DFT results

[HISS] undercoordinated Si atom with three Si neighbours near the interface of an Al2O3/SiO2 stack on Si(001), 0.5 Å into the Si from interface 1, the upper (001) face of Si against SiO2, Fermi level at the VBM of Si, against H2 molecules (remark: one site in one model; not checked against measurements): E_form(q = +1) with respect to the H-passivated site = 1.32 eV, E_form(q = 0) with respect to the H-passivated site = 1.25 eV, E_form(q = -1) with respect to the H-passivated site = 2.39 eV